We ran HISS on ordered ReSTe$_{0.25}$Se$_{0.75}$ (R3m) and found that its energy of mixing from ReSTe and ReSSe in the F-43m structure is 10.04 meV/atom.